First-principles data

We ran HSE06 on UPo$_{3}$ (P2$_{1}$/m, monoclinic) and found that its computed energy gap is 0.4 eV.

We ran HSE06 on Li2VF4 (Imma) and found that its computed energy gap is 4.5 eV.

We ran HSE06 on NiFe$_{2}$Cl$_{8}$ (C2/m, monoclinic) and found that its computed energy gap is 3.3 eV.

When SrGeSeO$_{6}$ (P$\bar{3}$1c, trigonal) is calculated with r2SCAN, the computed energy gap is 3.6 eV.